## Si3Ge (P-4m2) with V on 2.08% of the Si sites (7.5×10²⁰ cm⁻³), ordered alloy, periodic array of neutral dopants, site beside 2 Si and 2 Ge, at the undoped r2SCAN lattice, site symmetry mm2, no spin-orbit coupling
LAK on r2SCAN geometries results
remark: not checked against measurements; another form is close in energy, and other methods may prefer it
first moment of the majority-spin V d-derived conduction-band level, measured from the VBM: 1.40 eV
minimum energy of the spin-majority V d level in the CB, measured from the valence band maximum: 1.11 eV
E$_{top}$ − E$_{VBM}$ of the majority-spin V d resonance in the conduction band: 1.89 eV
electron filling of the spin-majority V d-derived level in the conduction band: 0.0 %
localization on V of the majority-spin V d level in the CB: 49 %